crystal  system  functional  remark  Gibbs energy rise at 25 °C (between the two points that set ωB97M-V's barrier) [kJ/mol]
the aqueous oxidation of the Si-C bond of Si(OSiH3)3-CH3 (a cluster model of a low-k organosilicate) by H2O2  3 further explicit waters, etchant at 1 mol/L, multistep oxidation  B3LYP-D4/C-PCM  this method missed its lab check  166.3
the aqueous cleavage of the Si-N bond of Si(NH2)2(OH)-NHSiH3 (a cluster model of silicon nitride) by water (helped by HF)  3 further explicit waters, etchant at 1 mol/L, associative path  B3LYP-D4/C-PCM  this method missed its lab check; probably overstates the barrier, as another protonated group would leave first; ωB97M-V's Si-N barriers are far below those from measured etch rates  53.3
H₃O⁺-mediated Si–O bond hydrolysis in SiF₃–OSi(OSiH₃)₃ (SiO₂ cluster model) in aqueous solution  plus 3 explicit H2O, etchant conc. 1 M, proceeding associatively  B3LYP-D4/C-PCM  this method missed its lab check; probably too high, as the hydronium must stay beside the bond  63.4
reaction of HF with Ge(OGeH₃)(OH)₂–OGeH₃ (model compound for GeO₂) that cleaves the Ge–O linkage in aqueous solution  plus 3 explicit H2O, etchant conc. 1 M, proceeding associatively  B3LYP-D4/C-PCM  this method missed its lab check  43.1
the aqueous cleavage of the Si-Si bond of SiH2(OH)-Si(SiH3)3 (a cluster model of silicon) by HF2⁻  3 further explicit waters, etchant at 1 mol/L, associative path  B3LYP-D4/C-PCM  this method missed its lab check  58.5
the aqueous cleavage of the Si-Ge bond of Si(OSiH3)(GeH3)2-GeH3 (a cluster model of SiGe under its native oxide) by HF2⁻  3 further explicit waters, etchant at 1 mol/L, associative path  B3LYP-D4/C-PCM  this method missed its lab check; rough, as its top isn't a saddle; ωB97M-V's barriers for Ge and SiGe are far above those from measured etch rates  85.3
silicon nitride wet-etch step in which aqueous HF with HCl breaks the Si-N bond of the model cluster Si(NH₂)₂F-NHSiH₃  microsolvated by 3 additional H2O, c(preassociated etchant) = 1 mol/L, associative path  B3LYP-D4/C-PCM  this method missed its lab check; probably overstates the barrier, as another protonated group would leave first; ωB97M-V's Si-N barriers are far below those from measured etch rates  31.3
the aqueous cleavage of the Ge-Sn bond of GeH3-SnH3 (a cluster model of GeSn) by HF2⁻  3 further explicit waters, etchant at 1 mol/L, direct path with no adduct  B3LYP-D4/C-PCM  this method missed its lab check  134.7